Calculated properties

HSE06 ΔSCF on r2SCAN+rVV10 geometries gives a surface Al atom (bonded to 5 O; 2.4 Å below the adsorbate-free surface's top heavy atom) beside intact adsorbed ZrCl4 on bare amorphous Al2O3 substrate (coverage 0.90 × 10¹⁴ cm⁻²) (remark: its lab check passed, but had no case like this; one small patch, and a learned potential made the glass; at best metastable, as a reacted form is lower) a core-level Al 2p3/2 binding-energy shift (relative to the substrate's own line) of 0.28 eV.